First-principles data

## Fe-Cu-Al compound FeCu₂Al₃ (space group Cmmm)
r²SCAN results
largest local spin moment inside an integration sphere: 1.53 μ_B

## Ti₆InSb (titanium indium antimonide) (space group Amm2)
r²SCAN results
largest local spin moment inside an integration sphere: 0.94 μ_B

## K2PuSnS4 (space group P2/m)
r2SCAN+rVV10 results
largest local spin moment inside an integration sphere: 4.28 μ_B

## LaCr₂C₂ (lanthanum chromium carbide) (space group I4/mmm)
r²SCAN results
largest local spin moment inside an integration sphere: 1.17 μ_B